| formula | symmetry | theory | reflectance (450 nm) [%] | reflectance (550 nm) [%] | reflectance (633 nm) [%] | reflectance (650 nm) [%] |
|---|---|---|---|---|---|---|
| LiMg2Pt5 | I4/mmm | r²SCAN | 56 | 57 | 57 | 59 |
| PdI2Br | Pmmn | r2SCAN+rVV10 | 37 | 46 | 54 | 56 |
| Bi<sub>2</sub>Tl<sub>6</sub>Cs | P4/mmm | r2SCAN+rVV10 | 62 | 62 | 58 | 57 |
| In<sub>3</sub>SrBa<sub>5</sub> | P6<sub>3</sub>/mcm | r²SCAN | 42 | 45 | 52 | 52 |
| La3Cu3Au2 | Cmcm | r²SCAN | 43 | 51 | 64 | 65 |
| Ir<sub>2</sub>Ca<sub>3</sub>B | C2/c | r²SCAN | 42 | 44 | 46 | 46 |
| AlNi<sub>7</sub>Si<sub>2</sub> | I4/mmm | r²SCAN | 50 | 60 | 64 | 65 |
| MgSr<sub>4</sub>Ba | P4/mmm | r²SCAN | 50 | 59 | 64 | 63 |
| Y2Ni2Zn15 | R-3m | r²SCAN | 57 | 55 | 62 | 62 |
| Sn<sub>2</sub>AuBa | C2/c | r²SCAN | 52 | 53 | 53 | 52 |
| RuCuO<sub>4</sub> | I4<sub>1</sub>/a | r2SCAN+U+rVV10 | 27 | 37 | 38 | 37 |
| Al<sub>2</sub>Cu<sub>2</sub>PdIrTi<sub>2</sub> | P-4m2 | r²SCAN | 40 | 49 | 55 | 56 |
| Sn<sub>3</sub>Ti<sub>2</sub> | Cmce | r²SCAN | 50 | 52 | 54 | 55 |
| Sr2MgPd4Zn3 | P-4m2 | r²SCAN | 50 | 66 | 71 | 70 |
| Ga<sub>4</sub>IrCa | Cmcm | r²SCAN | 57 | 62 | 63 | 63 |
| Sn<sub>2</sub>IrSr<sub>2</sub> | C2/m | r²SCAN | 43 | 43 | 44 | 44 |